Calculated properties

| formula | symmetry | case | method | remark | result | experimental value |
|---|---|---|---|---|---|---|
| Ca2SrBaSi2 | #31 | - | HSE | - | theoretical smallest direct gap 0.774 eV | - |
| LiScBr4 | P2/m | - | rVV10 | - | theoretical smallest direct gap 2.099 eV | - |
| Li2KF3 | #71 | - | HISS | - | theoretical smallest direct gap 10.67 eV | - |
| GaAl2Sb3 | I-4m2 | - | HSE | - | theoretical smallest direct gap 1.379 eV | - |
| Al2NP | #26 | -2% biaxial strain in the (010) plane | ωB97X | - | theoretical smallest direct gap 6.349 eV | - |
| Ag3SbSe3 | #161 | - | HSE | - | theoretical smallest direct gap 2.124 eV; hole mass (harmonic mean over directions) 0.408 m_e | - |
| TiGeO4 | Cmmm | +0.75% uniaxial strain along [001] | BLYP | - | theoretical smallest direct gap 0.921 eV | - |
| AuNaRb3ICl2 | #6 | +1.5% shear strain between [100] and [010] | HSE | - | theoretical smallest direct gap 3.838 eV; energy relative to the unstrained cell -0.005 meV/atom; shear stress 0.019 GPa | - |
| InLiRbCsH6 | #156 | -1.6% biaxial strain in the (0001) plane | HSE | - | theoretical smallest direct gap 2.813 eV | - |
| AgYSSe | #4 | - | DD-r2SCANH | - | theoretical smallest direct gap 2.203 eV | - |
| In2Cu2S3Te | #5 | - | HSE | - | theoretical smallest direct gap 1.164 eV; hole mass (harmonic mean over directions) 0.444 m_e | - |
| CdMg3O4 | #47 | +1.5% uniaxial strain along [100] | LDA | - | theoretical smallest direct gap 2.688 eV | - |
| KB3S5 | #1 | - | HSE | - | theoretical smallest direct gap 3.599 eV | - |
| TlCs4Br5 | #79 | +1% biaxial strain in the (001) plane | LAK | - | theoretical smallest direct gap 4.313 eV | - |
| Cs2RbP | #225 | - | r2SCAN+D3(BJ) | - | theoretical smallest direct gap 1.608 eV | - |
| Rb2TeO4 | I4/mmm | - | mBEEF | - | theoretical smallest direct gap 2.355 eV | - |
| Bi2Ca2Sr2S | #139 | -3% uniaxial strain along [001] | GW (G0W0@HSE06) | - | theoretical smallest direct gap 1.316 eV | - |
| ZnCaLi2Rb2Se4 | #21 | +2.25% shear strain between [010] and [001] | PBE0 | - | theoretical smallest direct gap 3.990 eV | - |
| Bi2LaLi2Na | #164 | on the lattice of NaLi2LaSb2 | sX-LDA | doubtful: the gap is so narrow that the bands may be crossed or inverted | theoretical smallest direct gap 0.862 eV | - |
| wurtzite ZnS | - | +1.5% uniaxial strain along [1-100] | SCAN0 | - | theoretical smallest direct gap 4.373 eV | unstrained ZnS (2H, P63mc): band gap = 3.91 eV (2 K, gap at Gamma) |
| In4CsCl5 | #87 | - | HSE | - | theoretical smallest direct gap 2.984 eV | - |
| SnSi3 | #156 | at 2 GPa | SCAN | doubtful: the gap is so narrow that the bands may be crossed or inverted | theoretical smallest direct gap 0.475 eV | - |
| SrO | #186 | on the lattice of BaO | HSE | - | theoretical smallest direct gap 3.475 eV | unstrained SrO (phase not stated): smallest direct gap = 5.79 eV (2 K, at X) |
| CGe2Si5 | #121 | - | r2SCAN50 | - | theoretical smallest direct gap 2.837 eV | - |
| Ba2SrAl2As4 | C2/m | - | HSE03 | - | theoretical smallest direct gap 0.741 eV | - |
| Bi2OSe2 | #36 | on the lattice of Bi2OS2 | HSE | - | theoretical smallest direct gap 1.549 eV | - |
| rhombohedral perovskite NbKO3 | - | +4.5% uniaxial strain along [11-20], other dimensions held | DD-r2SCANH | - | theoretical smallest direct gap 5.445 eV | - |
| SiSSe | #46 | - | HSE06+D3 | - | theoretical smallest direct gap 3.805 eV | - |
| AlGaSSe2 | #9 | - | PBE0-1/3 | - | theoretical smallest direct gap 4.573 eV; shear modulus (Hill average) 23.34 GPa; Young's modulus (Hill average) 56.68 GPa; Poisson's ratio (Hill average) 0.214; longitudinal speed of sound in a polycrystal 4.038 km/s; transverse speed of sound in a polycrystal 2.435 km/s | - |
| TlLaOSe2 | #39 | on the lattice of LaInOSe2 | PBE0 | - | theoretical smallest direct gap 2.220 eV | - |
| AuLaTe2 | #12 | - | LDA | - | theoretical smallest direct gap 0.754 eV | - |
| Sr3SbBr3 | #221 | - | WC | - | theoretical smallest direct gap 1.396 eV | - |